r2SCAN-D4//ωB97X-D3(BJ) gives the exit-channel complex of the gas-phase Nb(CH₃O)₅ + SiH₄ → Nb(CH₃O)₄(SiH₃) + CH₃OH silylation (S = 0) (remark: not checked against measurements) a H − H(separated reactants) at 298 K of 75.8 kJ/mol. LAK with a full core hole on r2SCAN geometries gives an O atom (of a hydroxyl; neighbours Zn at 2.02 Å (which has 5 O), Zn at 2.08 Å (4 O), In at 2.39 Å (6 O); H at 0.979 Å; 0.98 Å from the defect) at interstitial H (charge +1; as a hydroxyl; nearest metals Zn at 2.4 Å, Zn at 2.5 Å, Zn at 2.5 Å, In at 2.7 Å and Ga at 2.9 Å) in amorphous InGaZnO4 (remark: such values missed their lab check; a learned potential made the glass) an O K-edge NEXAFS onset shift referenced to the same atom without the defect of 2.04 eV and a shift of the intensity-weighted mean energy of the O K-edge absorption vs. the same atom with the defect absent of 0.84 eV. DFT-r2SCAN gives Re on Zr's site in ZrO2 (P42/nmc) (remark: the spin is unsure) a number of unpaired electrons per defect of charge +3 of 0.0, a number of unpaired electrons per defect of charge +2 of 1, a number of unpaired electrons per defect of charge +1 of 2, a number of unpaired electrons per defect of charge 0 of 1, a number of unpaired electrons per defect of charge -1 of 0.0 and a Re site-projected magnetic moment inside the PAW augmentation sphere, defect charge +2 of 0.79 μB. LAK on r2SCAN geometries predicts that an In atom (bonded to 5 O; to 6 O without the defect; 2.71 Å from the defect) at an O vacancy holding two H (charge +2; as one H on metal and a hydroxyl; the missing O was bonded to 4 In and 1 Zn; nearest metals Zn at 2.0 Å, In at 2.3 Å, In at 2.6 Å, In at 2.7 Å and In at 2.8 Å) in amorphous In-Zn oxide (In:Zn = 5:1) (remark: such values missed their lab check, which had only other elements; a learned potential made the glass; the sign means little, as η is near 1) has a ¹¹⁵In nuclear quadrupole coupling constant (C_Q) of -143 MHz. ωB97M-V//ωB97X-D3(BJ) gives the homogeneous gas-phase protolytic reaction between RhH(CO)₄ and CH₃OH producing Rh(CH₃O)(CO)₄ and H₂ (remark: this method missed its lab check on transition metals' reaction enthalpies) a ΔHr(T = 298 K) of 101.5 kJ/mol, a ΔG_rxn (100 °C, 1 bar) of 113.4 kJ/mol, a ΔG_rxn (200 °C, 1 bar) of 116.8 kJ/mol, a ΔG_rxn (300 °C, 1 bar) of 119.8 kJ/mol and a ΔG_rxn (400 °C, 1 bar) of 122.6 kJ/mol. r2SCAN+rVV10 predicts that the reaction PH3(g) + H* → PH2* + H2(g) (exchange with a surface group; the two bonds swap partners) at a surface Ge atom next to Si on H-covered Si(001)-2×1 (2.36 nm² cell) has a d(P–Ge) at the TS (bond formed) of 2.78 angstrom, a R(H-H) in the transition-state geometry, new bond of 0.98 angstrom, a TS bond length of the P–H bond that is cleaved of 1.69 angstrom, a TS bond length of the Ge–H bond that is cleaved of 1.88 angstrom and a lower bound on the size of the imaginary frequency along the reaction coordinate at the TS of 1129 cm^-1. RPBE on rescaled rev-vdW-DF2 geometries predicts that substitutional Pd at a top-layer Al site of the Al/Ni-terminated NiAl(110) surface (remark: the same calculation in rev-vdW-DF2 missed its lab check on pure metals) has a substitutional energy of Pd at the Al site (μ_Pd and μ_Al from the pure solids) of 0.74 eV and an E_seg (vs. equivalent site 4.2 Å deep, negative when this site is preferred) of -0.03 eV. RPBE//rev-vdW-DF2 gives cyclo[CH(SiH)CHCHCHCH] adsorbed on Si-terminated C49-TiSi2(021) (axes a < c < b) (remark: the same calculation in rev-vdW-DF2 missed its lab check) a ΔEf (vs. SiH₄(g), CH₄(g), H₂(g)) of 6.42 eV. RPBE on r2SCAN geometries gives slip along [1-10] on the (112) plane of TaP (tantalum phosphide) (I4₁md, No. 109) (glide plane in the 1.81 Å interlayer gap) (remark: not checked against measurements) an unstable SFE with out-of-plane relaxation only of 2824 mJ/m². scalar-relativistic r2SCAN predicts that an isolated pair of neutral Lu and Tl atoms (lowest electronic state found) has a HOMO eigenvalue at an interatomic distance of 1 Å of -4.06 eV, a HOMO eigenvalue at an interatomic distance of 1.1 Å of -4.12 eV, a HOMO eigenvalue at an interatomic distance of 1.2 Å of -4.18 eV, a HOMO eigenvalue at an interatomic distance of 1.3 Å of -3.97 eV, a HOMO eigenvalue at an interatomic distance of 1.4 Å of -3.70 eV and a HOMO eigenvalue at an interatomic distance of 1.5 Å of -3.43 eV. RPBE//r2SCAN+rVV10 gives the reaction Al* + F* + iPrOH(g) → Al(OiPr)* + HF(g) at a top Al atom (originally bonded to 3 O and 3 F) on fluorinated α-Al2O3(0001), with 15.3 F per nm² (1.37 nm² cell) (remark: not checked against measurements) a reaction energy ΔE for taking up the ligand of 0.93 eV. PBE0-D3(BJ) predicts that gaseous [ZnClI]2 has a dipole moment μ of 0.01 D, an energy of the highest occupied molecular orbital of -7.74 eV, a calculated E_gap (HOMO-LUMO) of 5.83 eV, a ZPE of 12.0 kJ/mol, a S° at T = 298 K of 446 J/(mol K) and a strongest IR band position (harmonic) of 316 cm^-1.